HfRhP in F-43m by mTASK -> harmonic mean of the directional hole effective masses 0.264 m_0
YAl2InO6 in R-3 by r²SCAN -> ΔE_f -2.91 eV atom⁻¹
SnSiO4 in I-4, +3% biaxial strain in the (001) plane by r²SCAN -> strain-induced change in total energy 1.980 meV per atom, mean in-plane normal stress in the tension-positive convention 0.813 GPa
KNiF2Cl2 in P4/mmm by PET-OMat-S (machine-learned potential) -> softest optical mode frequency at q = 0 (negative if unstable) 69.67 cm-1
SnGe5 in P3m1, at 6 GPa by HSE06 (remark: doubtful) -> calculated band gap E_g 0.30 eV
Al3BP3Sb in P3m1, at 4 GPa by PBEsol -> softest optical mode frequency at q = 0 (negative if unstable) 36.56 cm-1
Ni5AuSn6 in R-3, at 4 GPa by r²SCAN -> softest optical mode frequency at q = 0 (negative if unstable) 71.87 cm-1
KBeSb in P-6m2 by LDA (VWN) -> calculated smallest valence-to-conduction band gap at the same k-point 1.030 eV
In2GaAlAs4 in Amm2 by PET-OMAD-S (machine-learned potential) -> directionally averaged lattice thermal conductivity κ_L at 300 K 14.18 W m-1 K-1, mean phonon thermal conductivity κ_ph at 300 K, excluding phonon-isotope scattering 14.23 W m-1 K-1
Hf2CSn MAX phase in P63/mmc by r²SCAN (remark: without LO-TO splitting) -> highest optical phonon frequency at Γ 582 cm-1
Nb3VW2 in P3m1 by TM -> calculated band gap E_g 0.00 eV
BaSr in Fd-3m by HISS+SOC -> calculated band gap E_g 0.00 eV